{"compound": "Mo2Ir5Pt", "space_group": "Amm2, orthorhombic", "method": "HSE", "remark": "doubtful: it includes the strain energy of another functional's geometry", "excess enthalpy over a mechanical mixture of P63/mmc MoIr3 and P63/mmc MoPt3 [meV per atom]": 43.55}